Q: What does PET-MAD-S 1.6 (machine-learned potential) give for PdAu2Sn4 [R-3m] (+3% [0001] uniaxial strain, lateral dimensions fixed) (remark: without LO-TO splitting)?
A: The maximum zone-center phonon frequency (no LO-TO splitting) is 156 1/cm.